According to OFR2, Au₂Pd₃Sn₂ (001) in No. 12 (19.6 Å film) has a work function φ of 4.50 eV.
According to r²SCAN, Sc₄ZrN₅ (010) in No. 71 (4.5 Å film) has a work function φ of 1.96 eV.
At the HSE12s level, the (100) surface of TiW2 in I4/mmm (11.0 Å film) shows a work function φ of 3.87 eV.
According to DFT-LDA, TiVZn₄ (101) in No. 123 (10.6 Å film) has a work function φ of 4.56 eV.